Crystal; Space group; Theory; Remark; Result
triclinic C30H28N2O14Zn3; P-1; r2SCAN+rVV10; -; "hydrostatic pressure coefficient of the energy gap -66.1 meV/GPa; calculated change in band gap per unit volumetric strain 1.16 eV; calculated rate of change of the minimum vertical gap with the natural logarithm of volume 1.18 eV; K 17.5 GPa"
orthorhombic TbFe(CN)6·4H2O; Cmcm; r2SCAN+rVV10; "4f levels left out; 4f moments left out"; "hydrostatic pressure coefficient of the energy gap -38.7 meV/GPa; calculated change in band gap per unit volumetric strain 1.52 eV; calculated rate of change of the minimum vertical gap with the natural logarithm of volume 1.79 eV; logarithmic volume derivative of the magnetic moment 0.02; K 39.3 GPa"